Computed values

| Compound | Symmetry | System | Method | Remark | Result | measured |
|---|---|---|---|---|---|---|
| YScGaN3 | P3m1 | +0.5% uniaxial strain along [1-100] | ωB97X | - | computed min. direct gap 7.632 eV | - |
| ordered Na₂AuP₀.₅Sb₀.₅ | Amm2 | - | r2SCAN | without LO-TO splitting | highest phonon wavenumber at q = 0 (without LO–TO splitting) 319 cm-1 | - |
| TiPdAl | P6₃/mmc | -1% biaxial strain in the (0001) plane | r2SCAN | - | unit-cell parameter a 4.409 Å; length of lattice vector c 5.382 Å; crystal density 6.645 g cm⁻³; average nearest-neighbour interatomic distance 2.594 Å; distance from palladium to the closest atom in its first coordination shell 2.545 Å; maximum first-shell Pd–neighbour separation r_max 2.879 Å | - |
| FeCo₄Mn | P6/mmm | +2.4% uniaxial strain along [0001], other dimensions held | PBEsol | doubtful | total magnetic moment per atom 0.68 μB/atom | - |
| ZrAl₂Mn₃ | P4/mmm | - | r²SCAN+rVV10 | - | ΔEf -0.24 eV per atom | - |
| BaAu₂BAs | I4mm | - | HSE06 | - | atomic volume 24.0 Å3/atom | - |
| ordered In₁.₅Al₀.₅AsBi | Fmm2 | - | PET-OMAD-S (machine-learned potential) | - | Hill-averaged shear modulus GH 18.24 GPa; Young's modulus (Voigt–Reuss–Hill average) 48.16 GPa; Hill-averaged Poisson ratio 0.320; longitudinal sound speed in the polycrystalline material 3.325 km/s; polycrystalline transverse sound velocity 1.710 km/s; elastic Debye temperature θD 181.0 K | - |
| NbPt₂ | I4/mmm | - | HSE06 | - | density of electronic states g(E) within roughly 0.2 eV on either side of the Fermi level 0.346 states/eV per atom; mean Fermi speed 5.996 10⁵ m/s; Hill-averaged shear modulus GH 86.70 GPa; Young's modulus (Voigt–Reuss–Hill average) 234.4 GPa; C11 323.2 GPa; C12 272.0 GPa | - |
| Ge3Si7 | R3m | +1.5% biaxial strain in the (0001) plane | GFN1-xTB (tight binding) | - | atomic volume 23.1 Å3/atom | - |
| SrZnPt₂Sn | I4̄m2 | - | PBEsol | without LO-TO splitting | highest phonon wavenumber at q = 0 (without LO–TO splitting) 176 cm-1 | - |
| NaKO | R3m | - | MACE-MPA-0 (machine-learned potential) | - | bulk modulus 29 GPa | - |
| KNaSrSn | F-43m | on the lattice of KNaCaSn | HSE06 | - | computed electronic band gap 1.39 eV | - |
| ordered MgPbS₀.₅Se₁.₅ | P3m1 | on the lattice of Mg2Hg2SSe3 | r2SCAN | without LO-TO splitting | highest phonon wavenumber at q = 0 (without LO–TO splitting) 411 cm-1 | - |
| ZrWVN₂ | Cc | - | PBEsol | - | elastic Debye temperature θD 533.9 K | - |
| Mg₆PdIn₂ | P6̄2m | - | MS1 | - | density of electronic states g(E) within roughly 0.2 eV on either side of the Fermi level 0.335 states/eV per atom | - |
| Pb₂CdS₂Se | P3̄m1 | - | r2SCAN | - | lowest zone-center optical phonon frequency (negative if imaginary) 47.37 cm-1 | - |
| ordered K₀.₅Na₀.₅AgSe | P3̄m1 | - | WC | - | ΔEf -0.66 eV per atom | - |
| HgZn3SeTe3 | R3m | - | r²SCANh | - | computed min. direct gap 0.790 eV | - |
| Na₂Cu₂ZrTe₄ | C2/m | - | r2SCAN | - | atomic volume 25.8 Å3/atom | - |
| L12 Mn₃Ge | - | -1% biaxial strain in the (001) plane | HSE06 | - | computed electronic band gap 0.00 eV | unstrained Mn3Ge (phase not stated): band gap 0 eV (a metal, no gap) |
| CaLaAgSeTe₂ | Cmcm | - | LDA | doubtful: it includes the strain energy of another functional's geometry | ΔEf -1.28 eV per atom | - |
| ZrTiMo | P3m1 | - | HSE06 | - | lowest zone-center optical phonon frequency (negative if imaginary) 162.6 cm-1 | - |
| ordered Mg₀.₅Cd₀.₅SiSb₀.₅As₁.₅ | P1 | - | HSE06 | - | crystal density 4.447 g cm⁻³; average nearest-neighbour interatomic distance 2.456 Å; unit-cell parameter a 5.988 Å; unit cell dimension b 6.068 Å; length of lattice vector c 6.938 Å; As–neighbour distance averaged over the 4 closest atoms 2.511 Å | - |
| PtSn₂S₃Se₃ | P3m1 | - | r2SCAN | doubtful: it includes the strain energy of another functional's geometry | ΔEf -0.43 eV per atom | - |
| YCuSi | P-62m | - | PET-OMat-S (machine-learned potential) | - | Hill-averaged shear modulus GH 52.77 GPa; Young's modulus (Voigt–Reuss–Hill average) 133.4 GPa; C11 138.8 GPa; C12 62.69 GPa; C13 70.60 GPa; C33 171.3 GPa | - |
| Ag₂CuPS₄ | I4̄ | - | SCAN+rVV10 | - | ΔEf -0.32 eV per atom | - |
| W3MoS2Se6 | P3m1 | -0.75% biaxial strain in the (0001) plane | SCAN | - | computed electronic band gap 0.77 eV | - |
| VW₂C₂N | Amm2 | - | PBEsol+DMFT | - | maximum long-time d-shell magnetic moment in the paramagnetic phase 0.046 μB; largest unscreened (instantaneous) d-shell local moment 1.716 μB; quasiparticle mass enhancement 1.102 | - |
| In₂CdF₄ | I4/mmm | - | rVV10 | - | atomic volume 17.5 Å3/atom | - |
| Li2BeSnTe4 | I-4 | - | r2SCAN | - | harmonic mean of the directional hole effective masses 0.427 mₑ | - |
| W₅Mo₄ | I4/mmm | - | HSE06 | - | atomic volume 15.6 Å3/atom | - |
| SrLiCu₂ | R3̄m | - | LDA+SOC | doubtful: it includes the strain energy of another functional's geometry | ΔEf 0.00 eV per atom | - |